First-principles data

Q: What does hybrid DFT (HSE06) give for interstitial H near the interface of GeO2 on Ge(001) (0.3 Å into the amorphous GeO2 from interface 2, bonded to 1 O at charge +1, bonded to 1 O at charge -1) (remark: one site in one model; a metastable level; includes a wider rearrangement of the stack; the H stays a proton, with its electrons on the stack's own atoms; this method missed its lab check)?
A: The defect level (0/-1) above E_V of germanium is 0.45 eV, the thermodynamic transition level (0/-1), energy below the conduction band minimum of Ge is 0.21 eV, the 0/-1 trap level above the valence band edge of amorphous GeO2 is 3.63 eV and the energy from the 0/-1 transition level up to the amorphous GeO2 CBM is 1.55 eV.